Simulation summary

We ran r2SCAN on hexagonal HgBaGe in #194 and found that its density is 7.47 g/cm³, its energy above competing phases is -14 meV/atom, its cohesive energy is 2.75 eV/atom and its states at Fermi level is 0.13 per eV per atom.
We ran an independent-particle absorption spectrum (r2SCAN+rVV10, shifted to HSE06's gap) on orthorhombic AgTlTe in #62 (gap: HSE06, wavelength: 589, thickness: 500) and found that its calculated height of the onset of absorption above the band gap is 0.23 eV, its refractive index at 589 nm is 4.96 and its birefringence at 589 nm is 0.765.
When Ag4SbSe4Br in I-4 is calculated with r2SCAN+rVV10, the net moment is 0.00 μB per atom.
We ran r2SCAN on Sr2Cu2Ga in R-3m and found that its density is 4.42 g/cm³, its energy above competing phases is 18 meV/atom, its cohesive energy is 3.07 eV/atom and its states at Fermi level is 0.58 per eV per atom.
When Ag2TeS3 in Cc is calculated with DD-r2SCANH with spin-orbit coupling, the excess of the least direct gap over the band gap by DD-r2SCANH is 0.00 eV.
When triclinic RbSbCO3F2 in #1 is calculated with r2SCAN, the energy of formation is -1.99 eV per atom.
When monoclinic La3Ge2IBr2 in #12 is calculated with r2SCAN+rVV10, the net moment is 0.00 μB per atom.
When Sr2TaO4 in I4/mmm is calculated with r2SCAN+rVV10, the volume is 14.4 Å³ per atom.
When wurtzite magnesium telluride in #186 is calculated with r2SCAN+rVV10, the change of the mean refractive index with pressure is 3.81 10⁻³ per GPa, the largest stress-optic coefficient is 16.1 per TPa, the largest acousto-optic figure of merit for longitudinal sound is 1.70 10⁻¹⁵ s³/kg and the largest Brillouin figure n⁷p²/ρv is 56.6 10⁻⁹ m² s/kg.
We ran r2SCAN on NaVO2(OH)2 in Pc and found that its energy of formation is -1.88 eV per atom.
When B20 RuGe in #198 is calculated with r2SCAN, the net moment is 0.00 μB per atom.
When triclinic GaAsP2O8 in #1 is calculated with r2SCAN, the density is 3.35 g/cm³, the energy above competing phases is 33 meV/atom and the cohesive energy is 4.99 eV/atom.
We ran HSE06 on Cs3Na3Bi2 in R-3m and found that its calculated least direct gap is 0.77 eV.
We ran HSE06+D3 on Y2O2Se in P-3m1 and found that its calculated least direct gap is 3.46 eV, its density is 5.76 g/cm³ and its energy above competing phases is -99 meV/atom.
When AlSbO3 in R3m is calculated with r2SCAN+rVV10, the energy of formation is -2.30 eV per atom.
When tetragonal Al7AgCa2 in #99 is calculated with PBEsol, the energy of formation is -0.25 eV per atom.